a-InGaZnO4 (low density, 5.53 g/cc), O atom (neighbours Ga at 2.10 Å (which has 4 O), In at 2.13 Å (5 O), In at 2.13 Å (6 O), In at 2.19 Å (6 O); 3.84 Å from the defect) at interstitial H (charge -1; as H on metal; nearest metals Ga at 1.7 Å, Zn at 1.8 Å, Zn at 2.1 Å, Zn at 3.3 Å and Ga at 3.7 Å) | LAK ΔSCF on r2SCAN geometries (remark: not checked against measurements; a learned potential made the glass; usually not the lowest form at this charge; includes a lasting rearrangement of the glass; without the cell's charged background, about 0.2 eV higher per unit of positive charge) | EB(O 1s) − ⟨EB(O 1s, defect-free film)⟩ -0.19 eV